magnesium metagermanate [No. 9]
functional: DD-RSH-CAM with spin-orbit coupling
calculated E_g^dir − E_g (DD-RSH-CAM): 0.00 eV

C2S [No. 8]
functional: DD-RSH-CAM
calculated E_g^dir − E_g (DD-RSH-CAM): 0.03 eV

zinc aluminum selenide [No. 227]
functional: DD-RSH-CAM with spin-orbit coupling
calculated E_g^dir − E_g (DD-RSH-CAM): 0.00 eV

indium vanadate [No. 60]
functional: DD-RSH-CAM with spin-orbit coupling
calculated E_g^dir − E_g (DD-RSH-CAM): 0.00 eV

Na2CdOF2 [No. 139]
functional: DD-RSH-CAM with spin-orbit coupling
calculated E_g^dir − E_g (DD-RSH-CAM): 2.08 eV

beta-cristobalite aluminium phosphate [No. 216]
functional: DD-RSH-CAM
calculated E_g^dir − E_g (DD-RSH-CAM): 0.00 eV

NiAs-type MgSe [P63/mmc]
functional: DD-RSH-CAM with spin-orbit coupling
calculated E_g^dir − E_g (DD-RSH-CAM): 0.15 eV

K2Ca2NClF2 [R-3m]
functional: DD-RSH-CAM
calculated E_g^dir − E_g (DD-RSH-CAM): 0.00 eV

Tl2SnS3 [No. 62]
functional: DD-RSH-CAM with spin-orbit coupling
calculated E_g^dir − E_g (DD-RSH-CAM): 0.00 eV

Rb3Y2(AsO4)3 [No. 15]
functional: DD-RSH-CAM with spin-orbit coupling
calculated E_g^dir − E_g (DD-RSH-CAM): 0.04 eV

Zn2Ti3O8 [No. 81]
functional: DD-RSH-CAM with spin-orbit coupling
calculated E_g^dir − E_g (DD-RSH-CAM): 0.26 eV

Ba3Pb2(BO3)3Cl [No. 20]
functional: DD-RSH-CAM with spin-orbit coupling
calculated E_g^dir − E_g (DD-RSH-CAM): 0.02 eV

BeAlBO4 [No. 62]
functional: DD-RSH-CAM
calculated E_g^dir − E_g (DD-RSH-CAM): 0.02 eV

magnesium metasilicate [No. 70]
functional: DD-RSH-CAM
calculated E_g^dir − E_g (DD-RSH-CAM): 0.00 eV

hexagonal barium chloride
functional: DD-RSH-CAM with spin-orbit coupling
calculated E_g^dir − E_g (DD-RSH-CAM): 0.00 eV

K4CdO3 [No. 44]
functional: DD-RSH-CAM with spin-orbit coupling
calculated E_g^dir − E_g (DD-RSH-CAM): 0.11 eV

ZnGa2SiAs4 [No. 82]
functional: DD-RSH-CAM with spin-orbit coupling
calculated E_g^dir − E_g (DD-RSH-CAM): 0.05 eV

Sb2Si3S6 [No. 2]
functional: DD-RSH-CAM with spin-orbit coupling
calculated E_g^dir − E_g (DD-RSH-CAM): 0.46 eV

silicon nitride imide [No. 176]
functional: DD-RSH-CAM
calculated E_g^dir − E_g (DD-RSH-CAM): 0.00 eV

BaTe2O7 [Imma]
functional: DD-RSH-CAM with spin-orbit coupling
calculated E_g^dir − E_g (DD-RSH-CAM): 0.14 eV

germania [No. 227]
functional: DD-RSH-CAM with spin-orbit coupling
calculated E_g^dir − E_g (DD-RSH-CAM): 0.19 eV

LaMoN3 [No. 40]
functional: DD-RSH-CAM with spin-orbit coupling
calculated E_g^dir − E_g (DD-RSH-CAM): 0.38 eV

Rb2GeF6 [Immm]
functional: DD-RSH-CAM with spin-orbit coupling
calculated E_g^dir − E_g (DD-RSH-CAM): 0.01 eV

zavaritskite (bismuth oxide fluoride)
functional: DD-RSH-CAM with spin-orbit coupling
calculated E_g^dir − E_g (DD-RSH-CAM): 0.00 eV

Mg3MoN4 [No. 187]
functional: DD-RSH-CAM with spin-orbit coupling
calculated E_g^dir − E_g (DD-RSH-CAM): 1.19 eV

LaF3 [Pmmn]
functional: DD-RSH-CAM with spin-orbit coupling
calculated E_g^dir − E_g (DD-RSH-CAM): 0.49 eV

ZnBeAlSi2BN6 [No. 1]
functional: DD-RSH-CAM with spin-orbit coupling
calculated E_g^dir − E_g (DD-RSH-CAM): 0.39 eV

cadmium telluride [No. 204]
functional: DD-RSH-CAM with spin-orbit coupling
calculated E_g^dir − E_g (DD-RSH-CAM): 0.00 eV

perovskite barium zirconium sulfide [No. 62]
functional: DD-RSH-CAM with spin-orbit coupling
calculated E_g^dir − E_g (DD-RSH-CAM): 0.00 eV

Ga2O3 [C2/m]
functional: DD-RSH-CAM with spin-orbit coupling
calculated E_g^dir − E_g (DD-RSH-CAM): 0.00 eV

Li8TiP4 [No. 105]
functional: DD-RSH-CAM
calculated E_g^dir − E_g (DD-RSH-CAM): 0.00 eV

silver selenite [No. 14]
functional: DD-RSH-CAM with spin-orbit coupling
calculated E_g^dir − E_g (DD-RSH-CAM): 0.12 eV